First-principles data

According to r²SCAN, SnBrF (Ama2, no. 40) has a volumetric mass density of 4.36 g/cm3, an E_compound − E_competing phases of 41 meV/atom and an E_coh per atom of 3.42 eV atom⁻¹.
At the r²SCAN level, PaPS (Pca21, no. 29) shows a volumetric mass density of 6.94 g/cm3, an E_compound − E_competing phases of 127 meV/atom and an E_coh per atom of 5.65 eV atom⁻¹.
According to r²SCAN, NbAuB (Cmcm, no. 63) has a volumetric mass density of 12.38 g/cm3, an E_coh per atom of 5.85 eV atom⁻¹ and a D(EF) of 0.314 per eV per atom.
According to r2SCAN+rVV10, InGaS2 (R3m, no. 160) has a volumetric mass density of 4.33 g/cm3, an E_compound − E_competing phases of 44 meV/atom and an E_coh per atom of 3.65 eV atom⁻¹.